First-principles data

| Crystal | Symmetry | Case | Functional | Zero-phonon line (ZPL) for hole capture at q = 0 [eV] | Relaxation energy E_rel (hole capture, initial charge 0) [eV] | ⟨ħω⟩ (h⁺ capture, initial q = 0) [meV] | Lower-bound estimate of the Huang–Rhys parameter S for hole trapping in charge state 0 | Classical hole capture barrier from the configuration coordinate diagram (initial charge 0) [eV] | Luminescence peak if a centre of charge 0 captures a hole radiatively [eV] |
|---|---|---|---|---|---|---|---|---|---|
| CaIn2F8 | C2/m | F vacancy, site 4i at 0.19 0 0.81 | r2SCAN with HSE06 band edges | 5.70 | 2.01 | 42 | 47.4 | 1.69 | 3.69 |